{"compound": "orthorhombic NiSc3C4", "space_group": "No. 71", "method": "r²SCAN, for its lowest face", "surface energy [J/m²]": 1.57, "work function [eV]": 3.38}
{"compound": "Pt5B2", "space_group": "C2/c", "method": "r²SCAN+rVV10", "volume [Å³/atom]": 12.8}
{"compound": "Zn17MnW18N36", "space_group": "P-3m1", "method": "r²SCAN", "bulk modulus [GPa]": 289}
{"compound": "monoclinic Zr2Hf2N3", "space_group": "No. 12", "system": "neutral nitrogen vacancy (V_N), N-rich", "method": "r²SCAN", "formation energy [eV]": 3.84}
{"compound": "triclinic VSn6La17O36(100)", "space_group": "No. 1", "method": "r²SCAN", "surface energy [J/m2]": 0.69}
{"compound": "shandite SnInCo3S2", "method": "r²SCAN", "formation energy [eV/atom]": -0.33}
{"compound": "EuGe2-type CaSi2", "space_group": "P-3m1", "method": "r²SCAN+rVV10", "formation energy [eV/atom]": -0.43, "observed": "CaSi2 (R-3m): formation enthalpy -151.04 kJ/mol"}
{"compound": "RbGe3As3", "space_group": "Pnma", "method": "G0W0@r²SCAN", "computed band gap by G0W0 [eV]": 1.36}
{"compound": "orthorhombic AlMnSiO5", "space_group": "No. 58", "method": "r²SCAN+U", "shear modulus [GPa]": 75, "Young's modulus [GPa]": 191}
{"compound": "rhombohedral LuGaB2O6", "space_group": "No. 148", "method": "r²SCAN", "formation energy [eV/atom]": -2.82}
{"compound": "Rb4SnO4", "space_group": "P-1", "system": "(10-1) surface", "method": "HSE06, as a correction to r²SCAN", "ionisation energy by HSE06 [eV]": 3.90, "electron affinity by HSE06 [eV]": 0.14}
{"compound": "triclinic SnHgAg2SeS3", "space_group": "No. 1", "method": "r²SCAN+rVV10", "volume [Å³/atom]": 24.7}
{"compound": "Sc2GeSe", "space_group": "I41/amd", "method": "r²SCAN+rVV10", "density [g/cm³]": 4.88, "energy above competing phases [meV/atom]": -2, "cohesive energy [eV/atom]": 5.25, "states at Fermi level [per eV per atom]": 0.14}
{"compound": "orthorhombic FeYO3", "space_group": "No. 62", "method": "r²SCAN+U", "largest atomic moment [μB]": 3.94, "magnetisation [T]": 0.00, "lead of parallel spins over the best other order [meV per magnetic atom]": -206, "observed": "saturation magnetisation 0.0105 T (orthoferrite, single crystal)"}
{"compound": "Ta2Si", "space_group": "Fddd", "system": "(012) surface", "method": "r²SCAN", "work function [eV]": 4.21}
{"compound": "pyrochlore Ru2Lu2O7", "method": "r²SCAN", "density [g/cm³]": 8.69, "energy above competing phases [meV/atom]": -16, "cohesive energy [eV/atom]": 6.16}
{"compound": "rhombohedral BiLuTe3", "space_group": "No. 160", "method": "HSE06", "computed least direct gap [eV]": 1.42, "computed band gap with spin-orbit coupling [eV]": 0.08}
{"compound": "C15 Pt2Ca(100)", "method": "GGA-PBEsol", "work function [eV]": 3.61}
{"compound": "trigonal Pt2ScLaGe2(10-13)", "space_group": "No. 164", "method": "r²SCAN", "work function [eV]": 3.28}
{"compound": "CsI2", "space_group": "I4/mmm", "system": "(118) surface", "method": "r²SCAN+rVV10", "surface energy [J/m2]": 0.17}
{"compound": "orthorhombic AlMnY", "space_group": "No. 74", "method": "r²SCAN", "magnetic moment [μB/atom]": 0.00}
{"compound": "orthorhombic La3AsS6", "space_group": "No. 36", "system": "neutral sulfur vacancy (V_S)", "method": "r²SCAN", "change of the net moment by a vacancy [μB]": 0.00}
{"compound": "hexagonal Rb2Se2", "space_group": "No. 189", "method": "r²SCAN+rVV10", "bulk modulus [GPa]": 17}
{"compound": "monoclinic Ti3Sr2O8", "space_group": "No. 12", "method": "r²SCAN (on a learned potential's structures, which DFT didn't relax again where its forces were small, with any size correction from that potential's own relaxations)", "migration barrier for interstitial H in all three directions [eV]": 0.782}
{"compound": "Mn2Ti Laves phase(21-30)", "method": "r²SCAN", "surface energy [J/m2]": 2.23}
{"compound": "LaFeGe", "space_group": "P-1", "method": "r²SCAN", "largest atomic moment [μB]": 2.42, "magnetisation [T]": 0.00, "size of the spin polarisation at Fermi level [%]": 0.00, "lead of parallel spins over the best other order [meV per magnetic atom]": -7}
{"compound": "monoclinic GaCdAgTe3", "space_group": "No. 8", "method": "r²SCAN+rVV10", "magnetic moment [μB/atom]": 0.00}
{"compound": "rhombohedral Pt3Ca2O8", "space_group": "No. 166", "method": "r²SCAN+rVV10", "density [g/cm³]": 7.75, "energy above competing phases [meV/atom]": 6, "cohesive energy [eV/atom]": 5.05}
{"compound": "tetragonal Nb5Ge3(310)", "method": "r²SCAN", "work function [eV]": 4.03}
{"compound": "monoclinic Mo7CrBr16Cl8", "space_group": "No. 8", "method": "r²SCAN+U+rVV10", "volume [Å³/atom]": 28.3}
{"compound": "orthorhombic Os13Mn3", "space_group": "No. 38", "method": "r²SCAN", "magnetic moment [μB/atom]": 0.12}
{"compound": "hexagonal Cu4ScLa", "space_group": "No. 191", "method": "r²SCAN+rVV10", "density [g/cm³]": 6.84, "energy above competing phases [meV/atom]": 11, "cohesive energy [eV/atom]": 4.36, "states at Fermi level [per eV per atom]": 0.59}